Q: What does DFT (PBEsol) give for FePtNi2 [Pm, No. 6]?
A: The density of states within about 0.4 eV of the Fermi level is 1.079 states/eV per atom, the spin polarisation near the Fermi level is -35.51 % and the largest spin moment on one atom is 2.864 μB.